Computed values

- Pd at the coincidence interface of Ru(0001) with Ti-terminated TiN(111), most stable site, one solute atom per 1.01 nm², matched at 16:13 surface cells, rotated by 13.9°, TiN strained by 0.3% and 0.3%: r2SCAN (remark: an idealized interface, with no sites tried inside the TiN) closest Pd-Ru separation at the solute atom 2.67 Å, closest Pd-Ti separation at the solute atom 2.75 Å, closest Pd-N separation at the solute atom 3.31 Å, Bader charge on the Pd solute atom -0.67 e, Hirshfeld spin moment of the Pd solute 0.00 μ_B, Voronoi volume of the Pd solute 14.4 Å3